Simulation summary

Task: estimate the DFT (PBE) result for a 2D sheet of ZrS₂ (constrained to the PtS₂ lattice).
Answer: electron affinity 5.4 eV